First-principles data

r2SCAN+rVV10 on r2SCAN geometries run on clean (-111) surface of monoclinic HfO2, one impact of a neutral 25 eV Ar atom, incident along the normal, on a line that passes 0.80 Å from O 1.2 Å below the top and 1.59 Å from Hf 1.2 Å below the top, slab at 0 K (remark: not checked against measurements; one trajectory, not a mean) finished: net energy change of the relaxed slab plus any departed species at rest, relative to the pristine slab and the free projectile = 0.96 eV
RPBE on r2SCAN geometries run on bare silicon (100) with p(2×2) dimer buckling, one impact of a neutral 50 eV Ar atom, incident at 75° from the normal, on a line that passes 0.90 Å from Si at the top and 1.96 Å from Si 0.7 Å below the top, slab at 0 K (remark: not checked against measurements; one trajectory, not a mean; too near zero to tell its sign) finished: net energy change of the relaxed slab plus any departed species at rest, relative to the pristine slab and the free projectile = 0.17 eV